DFT results

With PBE0, we obtain for carbon substituting for oxygen neighboring germanium substituting for indium in bixbyite indium oxide [Ia$\bar{3}$, cubic] (remark: the host may rearrange around C_O–Ge_In(+5); C_O–Ge_In(+5) may not be converged; the host may rearrange around C_O(+4)) a pairing energy (C$_\text{O}^{••••}$ + Ge$_\text{In}^{•}$ -> (C$_\text{O}$-Ge$_\text{In}$)$^{•••••}$, > 0 is attractive) of -0.37 eV.

Calculations on oxygen substituting for carbon neighboring sulfur substituting for carbon in 4H-silicon carbide with HSE (remark: O_C–S_C(+4) may not be converged) yield a pairing energy (Fermi energy at the valence band edge, > 0 is attractive) of -1.71 eV.

Calculations on a gold substitutional neighboring chromium at an interstitial site in Si (silicon) with HSE yield a pairing energy (Fermi energy at the valence band edge, > 0 is attractive) of 0.77 eV, a pairing energy (Fermi energy at mid-gap, > 0 is attractive) of 1.29 eV, a pairing energy (Fermi energy at the conduction band edge, > 0 is attractive) of 1.52 eV and a pairing energy (neutral defects, > 0 is attractive) of 1.85 eV.

With HSE, we obtain for fluorine substituting for oxygen neighboring zinc substituting for gallium in monoclinic gallium oxide a pairing energy (Fermi level at the host's own trapped hole's level, > 0 is attractive) of 0.01 eV, a pairing energy (Fermi energy at mid-gap, > 0 is attractive) of 0.88 eV, a pairing energy (Fermi energy at the conduction band edge, > 0 is attractive) of 0.88 eV and a pairing energy (neutral defects, > 0 is attractive) of 4.08 eV.

With PBE0, we obtain for carbon substituting for oxygen neighboring hydrogen at an interstitial site in monoclinic hafnium oxide (remark: C_O–H_i(+7) may not be converged; the host may rearrange around C_O(+6); C_O(+6) may not be converged) a pairing energy (C$_\text{O}^{••••••}$ + H$_\text{i}^{•}$ -> (C$_\text{O}$-H$_\text{i}$)$^{•••••••}$, > 0 is attractive) of -1.85 eV.

With HSE, we obtain for hydrogen at an interstitial site neighboring hydrogen at an interstitial site in orthorhombic Si$_2$N$_2$O (disilicon dinitride oxide) [Cmc2$_1$, orthorhombic] (remark: the host may rearrange around H_i–H_i(-2)) a pairing energy (H$_\text{i}$′ + H$_\text{i}$′ -> (H$_\text{i}$-H$_\text{i}$)′′, > 0 is attractive) of -0.12 eV.

Calculations on germanium substituting for silicon neighboring sulfur substituting for oxygen in quartz (silica) [P3$_2$21, trigonal] with HSE yield a pairing energy (Fermi energy at mid-gap, > 0 is attractive) of 0.66 eV and a pairing energy (neutral defects, > 0 is attractive) of 0.66 eV.

With HSE, we obtain for lithium substituting for aluminum neighboring hydrogen at an interstitial site in AlN (aluminum nitride) a pairing energy (Fermi energy at the valence band edge, > 0 is attractive) of 0.95 eV, a pairing energy (Fermi energy at mid-gap, > 0 is attractive) of 2.74 eV, a pairing energy (Fermi energy at the conduction band edge, > 0 is attractive) of -0.86 eV and a pairing energy (neutral defects, > 0 is attractive) of 4.99 eV.

With r²SCAN, we obtain for a silicon-site vacancy neighboring a silicon-site vacancy in zinc-blende SiGe (an ordered alloy) (remark: v_Si–v_Si(0) can rearrange into a lower defect; v_Si–v_Si can rearrange into a lower defect) a pairing energy (V$_\text{Si}^{×}$ + V$_\text{Si}^{×}$ -> (V$_\text{Si}$-V$_\text{Si}$)$^{×}$, > 0 is attractive) of 0.74 eV.

Calculations on a vacancy of O next to a vacancy of O in rutile SnO2 [P42/mnm] with r²SCAN (remark: v_O–v_O(+4) may not be converged) yield a pairing energy (V$_\text{O}^{••}$ + V$_\text{O}^{••}$ -> (V$_\text{O}$-V$_\text{O}$)$^{••••}$, > 0 is attractive) of -0.91 eV.

With HSE, we obtain for Na on Cd's site next to P on Te's site in zinc-blende CdTe [F-43m] (remark: the host may rearrange around Na_Cd–P_Te(0); a lower state of Na_Cd–P_Te(0) may be missing; the host may rearrange around P_Te(+1)) a pairing energy (Na$_\text{Cd}$′ + P$_\text{Te}^{•}$ -> (Na$_\text{Cd}$-P$_\text{Te}$)$^{×}$, > 0 is attractive) of 0.72 eV.

With r²SCAN, we obtain for beryllium substituting for gallium neighboring a gallium-site vacancy in GaAs (gallium arsenide) (remark: Be_Ga–v_Ga can rearrange into a lower defect; v_Ga can rearrange into a lower defect) a pairing energy (Be$_\text{Ga}$′ + V$_\text{Ga}$′ -> (Be$_\text{Ga}$-V$_\text{Ga}$)′′, > 0 is attractive) of -0.23 eV, a pairing energy (Be$_\text{Ga}$′ + V$_\text{Ga}$′′ -> (Be$_\text{Ga}$-V$_\text{Ga}$)′′′, > 0 is attractive) of -0.39 eV and a pairing energy (Be$_\text{Ga}$′ + V$_\text{Ga}$′′′ -> (Be$_\text{Ga}$-V$_\text{Ga}$)′′′′, > 0 is attractive) of -0.89 eV.

Calculations on fluorine substituting for oxygen neighboring magnesium substituting for hafnium in monoclinic HfZrO$_4$ (HZO) [Pc, monoclinic] (an ordered alloy) with HSE yield a pairing energy (F$_\text{O}^{•}$ + Mg$_\text{Hf}$′′ -> (F$_\text{O}$-Mg$_\text{Hf}$)′, > 0 is attractive) of 0.85 eV.

Calculations on Na on Sn's site next to Na on Sn's site in α-SnO [P4/nmm] with r²SCAN yield a pairing energy (Na$_\text{Sn}$′ + Na$_\text{Sn}$′ -> (Na$_\text{Sn}$-Na$_\text{Sn}$)′′, > 0 is attractive) of -0.17 eV.

Calculations on fluorine substituting for oxygen neighboring strontium substituting for lanthanum in hexagonal lanthanum oxide with PBE0 yield a pairing energy (F$_\text{O}^{•}$ + Sr$_\text{La}^{×}$ -> (F$_\text{O}$-Sr$_\text{La}$)$^{•}$, > 0 is attractive) of 0.10 eV and a pairing energy (F$_\text{O}^{•}$ + Sr$_\text{La}$′ -> (F$_\text{O}$-Sr$_\text{La}$)$^{×}$, > 0 is attractive) of 0.22 eV.

With r²SCAN, we obtain for aluminum substituting for gallium neighboring a gallium-site vacancy in monoclinic InGaZnO$_4$ (IGZO) [P2/m, monoclinic] (an ordered alloy) (remark: Al_Ga–v_Ga can rearrange into a lower defect; v_Ga(-2) can rearrange into a lower defect; v_Ga can rearrange into a lower defect) a pairing energy (Al$_\text{Ga}^{×}$ + V$_\text{Ga}$′′ -> (Al$_\text{Ga}$-V$_\text{Ga}$)′′, > 0 is attractive) of 0.03 eV.

Calculations on fluorine substituting for oxygen neighboring hydrogen at an interstitial site in monoclinic zirconia [P2$_1$/c, monoclinic] with PBE0 yield a pairing energy (F$_\text{O}^{•}$ + H$_\text{i}^{•}$ -> (F$_\text{O}$-H$_\text{i}$)$^{••}$, > 0 is attractive) of -0.11 eV and a pairing energy (F$_\text{O}^{•}$ + H$_\text{i}$′ -> (F$_\text{O}$-H$_\text{i}$)$^{×}$, > 0 is attractive) of 0.36 eV.

Calculations on calcium substituting for aluminum neighboring calcium substituting for aluminum in alpha-alumina [R$\bar{3}$c, rhombohedral] with PBE0 yield a pairing energy (Ca$_\text{Al}^{×}$ + Ca$_\text{Al}^{×}$ -> (Ca$_\text{Al}$-Ca$_\text{Al}$)$^{×}$, > 0 is attractive) of 0.95 eV, a pairing energy (Ca$_\text{Al}$′ + Ca$_\text{Al}^{×}$ -> (Ca$_\text{Al}$-Ca$_\text{Al}$)′, > 0 is attractive) of 0.43 eV and a pairing energy (Ca$_\text{Al}$′ + Ca$_\text{Al}$′ -> (Ca$_\text{Al}$-Ca$_\text{Al}$)′′, > 0 is attractive) of -0.41 eV.

Calculations on tin substituting for indium neighboring tin substituting for indium in CuAu-I ordered GaInAs$_2$ [P$\bar{4}$m2, tetragonal] (an ordered alloy) with r²SCAN (remark: Sn_In–Sn_In(+2) can rearrange into a lower defect) yield a pairing energy (Sn$_\text{In}^{•}$ + Sn$_\text{In}^{•}$ -> (Sn$_\text{In}$-Sn$_\text{In}$)$^{••}$, > 0 is attractive) of -0.25 eV.

Calculations on an aluminum substitutional neighboring hydrogen at an interstitial site in cubic diamond (carbon) with HSE yield a pairing energy (Al$_\text{C}$′ + H$_\text{i}^{•}$ -> (Al$_\text{C}$-H$_\text{i}$)$^{×}$, > 0 is attractive) of 2.57 eV, a pairing energy (Al$_\text{C}$′ + H$_\text{i}^{×}$ -> (Al$_\text{C}$-H$_\text{i}$)′, > 0 is attractive) of -0.30 eV and a pairing energy (Al$_\text{C}$′ + H$_\text{i}$′ -> (Al$_\text{C}$-H$_\text{i}$)′′, > 0 is attractive) of -1.26 eV.

Calculations on Ag on Zn's site next to F on O's site in wurtzite ZnO [P63mc] with r²SCAN yield a pairing energy (Ag$_\text{Zn}^{×}$ + F$_\text{O}^{•}$ -> (Ag$_\text{Zn}$-F$_\text{O}$)$^{•}$, > 0 is attractive) of 0.49 eV and a pairing energy (Ag$_\text{Zn}$′ + F$_\text{O}^{•}$ -> (Ag$_\text{Zn}$-F$_\text{O}$)$^{×}$, > 0 is attractive) of 0.88 eV.

Calculations on F on N's site next to Sc on Ga's site in wurtzite GaN [P63mc] with HSE yield a pairing energy (F$_\text{N}^{••}$ + Sc$_\text{Ga}^{×}$ -> (F$_\text{N}$-Sc$_\text{Ga}$)$^{••}$, > 0 is attractive) of 0.32 eV and a pairing energy (F$_\text{N}^{×}$ + Sc$_\text{Ga}^{×}$ -> (F$_\text{N}$-Sc$_\text{Ga}$)$^{×}$, > 0 is attractive) of 0.53 eV.

Calculations on titanium substituting for magnesium neighboring hydrogen at an interstitial site in MgO (magnesium oxide) with HSE yield a pairing energy (Ti$_\text{Mg}^{••}$ + H$_\text{i}^{•}$ -> (Ti$_\text{Mg}$-H$_\text{i}$)$^{•••}$, > 0 is attractive) of -0.71 eV, a pairing energy (Ti$_\text{Mg}^{•}$ + H$_\text{i}^{•}$ -> (Ti$_\text{Mg}$-H$_\text{i}$)$^{••}$, > 0 is attractive) of -0.34 eV, a pairing energy (Ti$_\text{Mg}^{×}$ + H$_\text{i}^{•}$ -> (Ti$_\text{Mg}$-H$_\text{i}$)$^{•}$, > 0 is attractive) of 0.91 eV, a pairing energy (Ti$_\text{Mg}^{•}$ + H$_\text{i}$′ -> (Ti$_\text{Mg}$-H$_\text{i}$)$^{×}$, > 0 is attractive) of 1.59 eV and a pairing energy (Ti$_\text{Mg}^{×}$ + H$_\text{i}$′ -> (Ti$_\text{Mg}$-H$_\text{i}$)′, > 0 is attractive) of 0.96 eV.

With r²SCAN, we obtain for sulfur substituting for phosphorus neighboring zinc substituting for gallium in GaP (gallium phosphide) a pairing energy (S$_\text{P}^{•}$ + Zn$_\text{Ga}$′ -> (S$_\text{P}$-Zn$_\text{Ga}$)$^{×}$, > 0 is attractive) of 0.60 eV.

Calculations on phosphorus substituting for germanium neighboring silicon substituting for germanium in alpha-quartz germanium dioxide with PBE0 (remark: P_Ge–Si_Ge(-1) has rearranged away from the named sites; the host may rearrange around P_Ge–Si_Ge(-1); the host may rearrange around P_Ge(-1)) yield a pairing energy (P$_\text{Ge}$′ + Si$_\text{Ge}^{×}$ -> (P$_\text{Ge}$-Si$_\text{Ge}$)′, > 0 is attractive) of 0.02 eV.

With r²SCAN, we obtain for a beryllium-site vacancy neighboring a beryllium-site vacancy in bromellite (beryllium oxide) (remark: v_Be–v_Be(-4) may not be converged; v_Be–v_Be can rearrange into a lower defect) a pairing energy (V$_\text{Be}$′′ + V$_\text{Be}$′′ -> (V$_\text{Be}$-V$_\text{Be}$)′′′′, > 0 is attractive) of -2.24 eV.

Calculations on an oxygen-site vacancy neighboring an oxygen-site vacancy in cuprite cuprous oxide with HSE yield a pairing energy (V$_\text{O}^{×}$ + V$_\text{O}^{×}$ -> (V$_\text{O}$-V$_\text{O}$)$^{×}$, > 0 is attractive) of 0.00 eV and a pairing energy (V$_\text{O}^{×}$ + V$_\text{O}^{×}$ + e⁻ -> (V$_\text{O}$-V$_\text{O}$)′, > 0 is attractive) of 0.14 eV.

With HSE, we obtain for chlorine substituting for tellurium neighboring phosphorus substituting for tellurium in ZnTe (zinc telluride) (remark: the host may rearrange around Cl_Te–P_Te(-2); the host may rearrange around Cl_Te(-1)) a pairing energy (Cl$_\text{Te}$′ + P$_\text{Te}$′ -> (Cl$_\text{Te}$-P$_\text{Te}$)′′, > 0 is attractive) of -0.12 eV.

With HSE, we obtain for Si on Hf's site next to Si on Hf's site in HfSiO4 [I41/amd] (remark: Si_Hf–Si_Hf(+4) may not be converged; the host may rearrange around Si_Hf(+2)) a pairing energy (Fermi energy at the valence band edge, > 0 is attractive) of 1.30 eV.

Calculations on hafnium substituting for silicon neighboring oxygen at an interstitial site in beta-silicon nitride [P6$_3$/m, hexagonal] with r²SCAN yield a pairing energy (Hf$_\text{Si}^{×}$ + O$_\text{i}^{×}$ -> (Hf$_\text{Si}$-O$_\text{i}$)$^{×}$, > 0 is attractive) of 1.01 eV.